Calculations on tetragonal Ba2La4As3O2 [I4/mmm] with r²SCAN+rVV10 yield a unscreened plasma energy of free electrons of 2.55 eV, a least unscreened plasma energy over polarisations of 0.25 eV, a lowest plasmon of 10.87 eV, a sunlight absorbed by an opaque piece of 65 %, a daylight through a 10 nm film of 61 % and a width of hyperbolic range of 0.09 eV.
With r2SCAN, we obtain for tetragonal MnCuZn4 [P4/mmm] a unscreened plasma energy of free electrons of 7.45 eV, a least unscreened plasma energy over polarisations of 7.19 eV, a lowest plasmon of 13.50 eV, a plasmonic quality −ε1/ε2 at 633 nm of 0.42, a sunlight absorbed by an opaque piece of 30 % and a daylight through a 10 nm film of 24 %.
Calculations on tetragonal Zr2Ru5GaB2 [P4/mbm] with r2SCAN yield a unscreened plasma energy of free electrons of 3.49 eV, a least unscreened plasma energy over polarisations of 2.67 eV, a lowest plasmon of 14.33 eV, a sunlight absorbed by an opaque piece of 48 %, a daylight through a 10 nm film of 24 % and a width of hyperbolic range of 0.00 eV.
With r2SCAN, we obtain for rhombohedral Sc2AsTe [R-3m] a unscreened plasma energy of free electrons of 3.74 eV, a least unscreened plasma energy over polarisations of 2.59 eV, a lowest plasmon of 1.13 eV, a width of clear window above plasmon of 0.00 eV, a sunlight absorbed by an opaque piece of 61 % and a daylight through a 10 nm film of 46 %.
Calculations on monoclinic Ag5SnSe5 [C2/m] with r2SCAN yield a unscreened plasma energy of free electrons of 3.39 eV, a least unscreened plasma energy over polarisations of 2.28 eV, a lowest plasmon of 15.22 eV, a sunlight absorbed by an opaque piece of 60 %, a daylight through a 10 nm film of 50 % and a width of hyperbolic range of 0.00 eV.
Calculations on tetragonal LaAuAl3 [I4mm] with r2SCAN yield a unscreened plasma energy of free electrons of 4.16 eV, a least unscreened plasma energy over polarisations of 3.95 eV, a lowest plasmon of 13.23 eV, a plasmonic quality −ε1/ε2 at 633 nm of 0.15, a sunlight absorbed by an opaque piece of 41 % and a daylight through a 10 nm film of 20 %.
With r2SCAN, we obtain for rhombohedral La4Mg [R-3m] a unscreened plasma energy of free electrons of 3.18 eV, a least unscreened plasma energy over polarisations of 3.12 eV, a lowest plasmon of 10.02 eV, a plasmonic quality −ε1/ε2 at 633 nm of 0.74, a sunlight absorbed by an opaque piece of 30 % and a daylight through a 10 nm film of 21 %.
Calculations on orthorhombic CaMgAgZn2 [Imm2] with r2SCAN yield a unscreened plasma energy of free electrons of 6.71 eV, a least unscreened plasma energy over polarisations of 6.61 eV, a lowest plasmon of 10.74 eV, a plasmonic quality −ε1/ε2 at 633 nm of 3.0, a sunlight absorbed by an opaque piece of 20 % and a daylight through a 10 nm film of 43 %.
With r2SCAN, we obtain for hexagonal Ti4GeC3 [P63/mmc] a unscreened plasma energy of free electrons of 3.83 eV, a least unscreened plasma energy over polarisations of 3.62 eV, a lowest plasmon of 12.57 eV, a sunlight absorbed by an opaque piece of 46 %, a daylight through a 10 nm film of 23 % and a width of hyperbolic range of 0.00 eV.
Calculations on quaternary Heusler CrFeCoGa with r2SCAN yield a unscreened plasma energy of free electrons of 1.39 eV, a lowest plasmon of 16.40 eV, a sunlight absorbed by an opaque piece of 42 %, a daylight through a 10 nm film of 16 % and a mean interband ε2 from 800 to 2500 nm of 35.
With r2SCAN, we obtain for cubic Pd3Bi2S2 [I213] a unscreened plasma energy of free electrons of 3.38 eV, a lowest plasmon of 18.43 eV, a plasmonic quality −ε1/ε2 at 633 nm of 0.02, a sunlight absorbed by an opaque piece of 44 %, a daylight through a 10 nm film of 28 % and a mean interband ε2 from 800 to 2500 nm of 34.
With r2SCAN, we obtain for orthorhombic Y3Ru2Ge3 [Cmcm] a unscreened plasma energy of free electrons of 2.20 eV, a least unscreened plasma energy over polarisations of 1.80 eV, a lowest plasmon of 16.55 eV, a sunlight absorbed by an opaque piece of 51 %, a daylight through a 10 nm film of 32 % and a width of hyperbolic range of 0.00 eV.
With r2SCAN, we obtain for Ag5SiS4 [Pmmn] a unscreened plasma energy of free electrons of 2.09 eV, a least unscreened plasma energy over polarisations of 1.11 eV, a lowest plasmon of 1.03 eV, an interband onset of 1.41 eV, a width of clear window above plasmon of 0.38 eV and a sunlight absorbed by an opaque piece of 75 %.
Calculations on La4Ir2Pt [I-42d] with r2SCAN yield a unscreened plasma energy of free electrons of 1.62 eV, a least unscreened plasma energy over polarisations of 1.55 eV, a lowest plasmon of 11.20 eV, a sunlight absorbed by an opaque piece of 45 %, a daylight through a 10 nm film of 31 % and a width of hyperbolic range of 0.00 eV.
With r2SCAN, we obtain for hexagonal CoRh3 [P63/mmc] a unscreened plasma energy of free electrons of 5.64 eV, a least unscreened plasma energy over polarisations of 5.29 eV, a lowest plasmon of 9.05 eV, a plasmonic quality −ε1/ε2 at 633 nm of 0.64, a sunlight absorbed by an opaque piece of 26 % and a daylight through a 10 nm film of 11 %.
With r2SCAN, we obtain for tetragonal LaAu2GaGe [P4/nmm] a unscreened plasma energy of free electrons of 4.98 eV, a least unscreened plasma energy over polarisations of 4.55 eV, a lowest plasmon of 12.89 eV, a sunlight absorbed by an opaque piece of 42 %, a daylight through a 10 nm film of 26 % and a width of hyperbolic range of 0.00 eV.
With r2SCAN, we obtain for tetragonal CaPd4P3 [P4/mmm] a unscreened plasma energy of free electrons of 4.96 eV, a least unscreened plasma energy over polarisations of 4.58 eV, a lowest plasmon of 18.26 eV, a plasmonic quality −ε1/ε2 at 633 nm of 0.21, a sunlight absorbed by an opaque piece of 45 % and a daylight through a 10 nm film of 49 %.
Calculations on orthorhombic BaPd2Si [Cmcm] with r2SCAN yield a unscreened plasma energy of free electrons of 4.01 eV, a least unscreened plasma energy over polarisations of 1.32 eV, a lowest plasmon of 10.26 eV, a sunlight absorbed by an opaque piece of 48 %, a daylight through a 10 nm film of 39 % and a width of hyperbolic range of 0.46 eV.
Calculations on monoclinic La4PtAsTe2 [P2/m] with r²SCAN+rVV10 yield a unscreened plasma energy of free electrons of 2.26 eV, a least unscreened plasma energy over polarisations of 1.74 eV, a lowest plasmon of 13.57 eV, a sunlight absorbed by an opaque piece of 66 %, a daylight through a 10 nm film of 56 % and a width of hyperbolic range of 0.00 eV.
With r2SCAN, we obtain for orthorhombic Ti5Ga2Si2 [Cmce] a unscreened plasma energy of free electrons of 2.39 eV, a least unscreened plasma energy over polarisations of 1.45 eV, a lowest plasmon of 17.43 eV, a sunlight absorbed by an opaque piece of 46 %, a daylight through a 10 nm film of 23 % and a width of hyperbolic range of 0.00 eV.
Calculations on tetragonal VCoNi2 [P4/mmm] with r2SCAN yield a unscreened plasma energy of free electrons of 3.60 eV, a least unscreened plasma energy over polarisations of 3.48 eV, a lowest plasmon of 11.34 eV, a plasmonic quality −ε1/ε2 at 633 nm of 0.12, a sunlight absorbed by an opaque piece of 34 % and a daylight through a 10 nm film of 9 %.
With r2SCAN, we obtain for tetragonal manganese aluminum (MnAl) [P4/nmm] a unscreened plasma energy of free electrons of 4.08 eV, a lowest plasmon of 17.27 eV, a plasmonic quality −ε1/ε2 at 633 nm of 0.27, a sunlight absorbed by an opaque piece of 39 %, a daylight through a 10 nm film of 28 % and a mean interband ε2 from 800 to 2500 nm of 49.
With r2SCAN, we obtain for orthorhombic Ag2Au5Al [Pbam] a unscreened plasma energy of free electrons of 6.58 eV, a least unscreened plasma energy over polarisations of 6.01 eV, a plasmonic quality −ε1/ε2 at 633 nm of 1.5, a sunlight absorbed by an opaque piece of 21 %, a daylight through a 10 nm film of 37 % and a width of hyperbolic range of 0.00 eV.
Calculations on tetragonal BaMgInGe2 [I-4m2] with r2SCAN yield a unscreened plasma energy of free electrons of 4.05 eV, a least unscreened plasma energy over polarisations of 2.82 eV, a lowest plasmon of 11.55 eV, a sunlight absorbed by an opaque piece of 49 %, a daylight through a 10 nm film of 21 % and a width of hyperbolic range of 0.00 eV.